{"formula": "C", "sg": "Fd-3m", "case": "He interstitial at the 90° Shockley partial dislocation, Burgers vector 1/6⟨112⟩, line along ⟨110⟩, glide plane (111), core structure: glide set, with the double-period reconstruction, one defect per 10.1 Å of line", "xc": "r2SCAN", "distance from He to its nearest atom (at the core, charge 0) [Å]": 1.76, "Löwdin charge of He (at the core, charge 0) [e]": 0.09, "distance of its best site from the core's centre (charge 0) [Å]": 1.1, "excess Voronoi volume of its best site in the clean core (charge 0) [%]": 5.6}